r²SCAN on r²SCAN+rVV10 geometries predicts that reacted B2H6 (rearranged) on hydroxylated (001) surface of monoclinic HfO2 with 7.6 bridging OH groups per nm² (coverage 0.95 per nm²) (remark: other products may be lower) has an adsorbate-induced vacuum level shift relative to the adsorbate-free surface of 0.50 eV.